Computed values

When an O atom (neighbours Ga at 1.83 Å (which has 4 O), Ga at 1.83 Å (4 O), Ga at 1.98 Å (5 O)) in amorphous Ga-Zn oxide (Ga:Zn = 5:1) (defect-free, quenched sample 7, 1 eV broadening, energy scale calibrated to ZnO's measured peak) is calculated with r2SCAN with half a core hole (remark: not checked against measurements; a learned potential made the glass), the O K-edge XAS peak cross-section (1st of 3 peaks) is 1.02 Mb, the O K-edge XANES peak height (absolute cross section, 2nd of 3 peaks) is 1.01 Mb and the σ_abs at the 3rd of 3 O K-edge peaks is 0.48 Mb.

When rock salt Al0.75Sc0.25N with Mg on 8.33% of the cation sites and Si on 8.33% of the cation sites (stress-free, one quasi-random Al28Sc12Si4Mg4N48 cell) is calculated with GGA-PBEsol (remark: the same calculation in r2SCAN+rVV10 missed its lab check), the ΔE relative to wurtzite is 109.9 meV per formula unit.

When a Zn atom (bonded to 4 O; 3.89 Å from the defect) at interstitial H (charge -1; as H on metal; nearest metals Zn at 1.7 Å, Zn at 1.8 Å, Zn at 1.9 Å, Zn at 2.4 Å and Ga at 3.1 Å) in amorphous In-Ga-Zn oxide (In:Ga:Zn = 1:3:6) is calculated with r²SCAN (remark: not checked against measurements; a learned potential made the glass; usually not the lowest form at this charge; includes a lasting rearrangement of the glass; without the cell's charged background, about 0.2 eV higher per unit of positive charge; with the core hole its sign may differ), the Zn 1s binding energy shift without final-state effects, relative to the Zn average in the defect-free film is 0.10 eV and the ΔEB(Zn 1s, initial state) with respect to the same site in the defect-free cell is -0.03 eV.

We ran r2SCAN+rVV10//rev-vdW-DF2 on adsorbed cyclo[CH2CH2CH2CH2CH2] on the Al-terminated Ni2Al3(10-11) surface (remark: the same calculation in rev-vdW-DF2 missed its lab check) and found that its adsorption energy ΔE_ads (exothermic negative) is -0.41 eV and its E_form using CH4 gas and H2 gas as references is 3.52 eV.

We ran ωB97M-V/SMD//B3LYP-D4 on the aqueous oxidation of the Ge-Si bond of GeH2-Si on an edge of a ten-atom cage cut from silicon and capped with H, as on a (100) face, with Si elsewhere (a cluster model of SiGe) by peracetic acid (3 further explicit waters, etchant at 1 mol/L, multistep oxidation) (remark: this method missed its lab check; ωB97M-V's barriers for Ge and SiGe are far above those from measured etch rates) and found that its ΔG‡ component at 25 °C from the electronic energy in vacuum is 107.7 kJ mol⁻¹, its continuum solvation component of the Gibbs free energy barrier at 25 °C is -47.4 kJ mol⁻¹, its zero-point vibrational energy (ZPVE) contribution to the Gibbs energy of activation at 25 °C is -2.9 kJ mol⁻¹, its thermal enthalpy contribution to the Gibbs free energy of activation at 25 °C is 3.0 kJ mol⁻¹ and its entropy correction (-TΔS) to the Gibbs activation energy at 25 °C is 50.9 kJ mol⁻¹.

We ran HSE06 on r2SCAN geometries on interstitial Zr in a-SiN:H with 20 at.% H (charge +2, Fermi level at mid-gap, mean over cells' lowest sites) (remark: not checked against measurements; the glass is a bond-switching model) and found that its solution energy (atomic Zr reference) is -5.61 eV.

We ran r²SCAN on an O atom (neighbours In at 2.01 Å (which has 6 O), In at 2.12 Å (6 O), In at 2.16 Å (5 O); 2.68 Å from the defect) at interstitial H (charge -1; as H on metal; nearest metals In at 1.8 Å, Zn at 1.9 Å, In at 2.8 Å, Zn at 2.9 Å and In at 2.9 Å) in a-InZnO (In:Zn = 5:1) (remark: such values missed their lab check; a learned potential made the glass; usually not the lowest form at this charge) and found that its ¹⁷O quadrupole coupling C_Q (eQV_zz/h) is 3.10 MHz and its quadrupole asymmetry parameter η is 0.59.

When an O vacancy holding one H (charge 0; as H on metal; the missing O was bonded to 2 In and 2 Ga; nearest metals Ga at 2.0 Å, Ga at 2.0 Å, In at 2.5 Å, In at 2.5 Å and In at 3.5 Å) in amorphous phase of In-Ga-Zn-O with 2:3:1 cation stoichiometry is calculated with LAK on r2SCAN geometries (remark: not checked against measurements; a learned potential made the glass; this form is never the stable one in HSE06), the RMS field spread σB of the whole In, Ga and H EPR hyperfine pattern about its center of gravity is 136.3 mT, the root-mean-square width of the entire electron spin resonance spectrum arising from indium, gallium and hydrogen hyperfine interactions (neglecting the nucleus that broadens it most) is 18.2 mT and the unpaired-spin participation ratio relative to the cell size (about 170 atoms) is 0.029.

When the reaction Si-O + H2S → Si-SH + H-O of one molecule with one Si-O bond in amorphous Si40O40N18C10H14 cell representing SiOCN with 11 at.% H (at one 1.63 Å bond picked for a low transition state, with the attacked Si bonded to 4 O, and the leaving O to 2 Si at an angle of 156° to the bond) is calculated with PBE0-D3(BJ) on r2SCAN+rVV10 geometries (remark: not checked against measurements; the glass is a bond-switching model), the insertion energy of the intact molecule from the gas phase to a site beside the bond in the empty glass is -0.61 eV.

When a short-circuited Mo(110)/Hf0.5Zr0.5O2(001)/Mo(110) capacitor with a polar Pca2_1 film (8 cation planes thick, ordered alloy, bcc Mo strained to fit the film, abrupt single-domain model, polarization counted from cubic fluorite, with Sc in place of all the outermost cations and 1/2 O removed for each outermost cation at its top interface) is calculated with PBEsol with a finer k-mesh on r2SCAN+rVV10 geometries (remark: not checked against measurements), the ΔE (Pup state minus P_down state) is -0.57 J m-2.

We ran r2SCAN with semicore states on an O atom (bonded to 2 In and 1 Ga at 1.83 to 2.19 Å) in amorphous phase of In-Ga-Zn-O with 4:1:1 cation stoichiometry (defect-free, quenched sample 7) (remark: such values missed their lab check; a learned potential made the glass) and found that its ¹⁷O quadrupole coupling C_Q (eQV_zz/h) is 3.73 MHz.

We ran r²SCAN on Sc on Mg's site next to a vacancy of Mg in MgO (Fm-3m) (charge -1, atom: O with 4 Mg at 2.00 to 2.11 Å and 1 Sc at 2.03 Å, 2.0 Å from the defect) and found that its O Bader charge q (ground state) is -1.55 e and its Bader charge difference Δq of O (defective minus pristine crystal) is 0.12 e.

When Zr diffusion via vacancies in Al3Sc (Pm-3m) (starting from Zr on Al's site and a vacancy of Al, whose lowest pair has Zr moved to Sc's site) is calculated with r²SCAN, the Bader charge on Zr in the most stable configuration is 0.78 e, the m_Zr, lowest-energy state is 0 Bohr magnetons, the ground-state relaxation volume is 10.4 Å^3, the minimum Zr-Al distance in the ground state is 2.80 Å and the minimum Zr-Sc distance in the ground state is 2.97 Å.

When Ba substituting for Hf next to S substituting for O in m-HfO2 (charge +1, spin 1/2, on the O site with 3 Hf at a mean 2.08 Å, about C1 symmetry, nucleus: S with 2 O at 1.66 to 2.02 Å, 3 Hf at 2.48 to 3.21 Å and 1 Ba at 2.84 Å, part of the defect and with the most spin) is calculated with HSE06 (remark: this charge is never the stable one; the isotropic part lacks core polarization), the smallest-magnitude principal value of the ³³S hyperfine tensor is 149 MHz, the intermediate-magnitude principal value of the ³³S hyperfine tensor is 156 MHz and the sulfur-33 hyperfine interaction principal value of greatest magnitude is 313 MHz.

When a cluster of 4 Sb atoms on the clean rutile TiO2(110) surface (unreacted with the surface) is calculated with GGA-PBEsol (remark: the same calculation in r2SCAN+rVV10 missed its lab check; depends on the slab's thickness), the energy of the heaped or upright form relative to the flat-lying form is -0.61 eV.

When the reaction P-O + HCl → P-Cl + H-O of one molecule with one P-O bond in B/P co-doped amorphous silica (3 B and 2 P per 14 Si, Si28B6P4O75 supercell) (lowest found in a search over such bonds) is calculated with PBE0-D3(BJ) on r2SCAN+rVV10 geometries (remark: the same calculation in r2SCAN+rVV10 missed its lab check on reaction energies; the glass is a bond-switching model), the overall reaction energy from the free gas molecule and guest-free glass to the product (negative if downhill) is -0.11 eV.

We ran DD-RSH-CAM on Ta on Al's site in Ga3AlP4 (P-43m) (an ordered alloy) (remark: spin-orbit coupling matters here, and is left out; less sure for a partly filled d or f shell) and found that its trap level Et − Ev (+2/+1) is 0.49 eV, its trap depth Ec − Et (+2/+1) is 1.89 eV, its trap level Et − Ev (+1/0) is 1.01 eV and its trap depth Ec − Et (+1/0) is 1.36 eV.

When a lone Y ad-atom on Ru(10-10) is calculated with transition-state theory on r2SCAN+rVV10 with PBEsol's prefactor (remark: this method missed its lab check on barriers; the program warned about an electronic state; the slab's magnetism may be an artefact), the adatom hop rate per path along the second-easiest diffusion direction at 25 °C is 5.5e-09 s⁻¹, the adatom hop rate per path along the second-easiest diffusion direction at 100 °C is 6.5e-05 s⁻¹, the adatom hop rate per path along the second-easiest diffusion direction at 250 °C is 2.9 s⁻¹ and the adatom hop rate per path along the second-easiest diffusion direction at 400 °C is 1100 s⁻¹.

We ran HSE06 on r2SCAN geometries on a Zn atom (bonded to 3 O and 1 H; to 4 O without the defect; 1.85 Å from the defect) at an O vacancy holding one H (charge -1; as H on metal; the missing O was bonded to 4 Zn; nearest metals Zn at 1.8 Å, Zn at 1.8 Å, Zn at 2.0 Å, Zn at 2.1 Å and Zn at 2.9 Å) in amorphous In-Zn oxide (In:Zn = 1:2) (remark: such values missed their lab check; a learned potential made the glass; it may ionize in a larger cell; metals trap two of the electrons, and in HSE06 such forms are almost never as stable as charge +1) and found that its C_Q(⁶⁷Zn) is 24.9 MHz.

When an O atom (bonded to 1 In and 3 Zn; 3.41 Å from the defect) at an O vacancy (charge +2; the missing O was bonded to 2 In and 1 Zn; nearest metals Zn at 2.1 Å, In at 2.4 Å, In at 2.8 Å, Zn at 3.1 Å and Zn at 3.1 Å) in amorphous phase of In-Ga-Zn-O with 2:1:3 cation stoichiometry is calculated with HSE06 on r2SCAN geometries (remark: such values missed their lab check; a learned potential made the glass; includes a lasting rearrangement of the glass), the ¹⁷O quadrupole coupling C_Q (eQV_zz/h) is 3.79 MHz.

When the 8-formula-unit SrTiO3 perovskite supercell with 4 Pb substituted for Sr (one quasi-random cell, stress-free, space group P42mc) is calculated with r2SCAN+rVV10 (remark: not checked against measurements), the average Sr–ligand bond length is 2.738 Å, the shortest Sr–ligand distance is 2.640 Å, the effective coordination number (ECN) of strontium is 11.4, the maximum Sr displacement from the ideal position is 0.18 Å, the average Pb–ligand bond length is 2.686 Å and the shortest Pb–ligand distance is 2.511 Å.

When the breaking of the Zr-O bond in a cluster model of ZrO2, Zr(OH)F2-OZr(OH)3, on reaction with F⁻ in the aqueous phase (3 further explicit waters, etchant at 1 mol/L, a path on which the metal first binds the new group) is calculated with PBE0-D3(BJ)/SMD//B3LYP-D4 (remark: this method missed its lab check; the metal has fewer neighbors than in many solids, so may react far more easily than its film; the metal may hold too few waters; ωB97M-V's barriers on metals are below measured ones; forms with a further bridge, which can be much lower, were left out), the maximum Gibbs energy rise from the reactants or any minimum to a later transition state at 25 °C is 58.2 kJ mol⁻¹ and the log10 of the reaction rate per bond in 1/s from the Eyring equation at 25 °C with 1 M etchant is 2.6.

When Y substituting for Zr in ZrC (Fm-3m) is calculated with PBEsol on r2SCAN geometries (remark: not checked against measurements), the Y impurity formation energy, referenced to bulk Y and bulk Zr is 1.82 eV.

When an O atom (bonded to 1 Ga and 3 Zn; 3.27 Å from the defect) at interstitial H (charge -1; as a hydroxyl; nearest metals Zn at 2.4 Å, Zn at 2.4 Å, Ga at 2.5 Å, Zn at 2.9 Å and Zn at 3.1 Å) in a-GaZnO (Ga:Zn = 1:2) is calculated with r²SCAN (remark: not checked against measurements; a learned potential made the glass; metals trap two of the electrons, and in HSE06 such forms are almost never as stable as charge +1; includes a lasting rearrangement of the glass; without the cell's charged background, about 0.2 eV higher per unit of positive charge; with the core hole its sign may differ), the O 1s binding energy shift without final-state effects, relative to the O average in the defect-free film is 0.34 eV and the ΔEB(O 1s, initial state) with respect to the same site in the defect-free cell is 0.05 eV.